Computed values

Formula & Symmetry & Case & Functional & Remark & Result \\
\hline
Y4LaIn3O12 & P-1 & - & r2SCAN & doubtful & hole effective mass (harmonic mean over directions) 2.204 m_0 \\
La$_6$InGe$_2$ & P-62m & - & LDA & doubtful: it includes the strain energy of another functional's geometry & heat of formation -0.53 eV/atom \\
SiSn & I-4 & - & PBEsol & - & elastic stiffness c13 44.05 GPa; elastic stiffness c33 100.9 GPa; elastic stiffness c44 47.22 GPa; Voigt-Reuss-Hill Poisson ratio ν$_{VRH}$ 0.247; empirically estimated Vickers hardness 5.773 GPa; speed of sound (longitudinal, polycrystalline) 4.975 km s⁻¹ \\
VMo3SSe7 & Pm & - & PBEsol & doubtful: it includes the strain energy of another functional's geometry & heat of formation -0.74 eV/atom \\
BaSrAl$_4$O$_8$ & P-31m & - & SG4 & - & B$_0$ 102 GPa \\
Zn3Ge & P63/mmc & on the lattice of Cu3Ge & r2SCAN & - & mean nearest-neighbour (NN) spacing 2.570 Å; average nearest-neighbor distance at the 12-coordinate Zn site 2.596 Å \\
BaFeO$_2$H & P4/mmm & moments aligned in the same direction & r2SCAN & - & computed bandgap 0.00 eV \\
Mg2RuH6 & Fm-3m & -2% uniaxial strain along [111] & MACE-MPA-0 (machine-learned potential) & - & E$_{strain}$ 1.525 meV/atom; uniaxial stress (+ tensile, − compressive) -2.973 GPa \\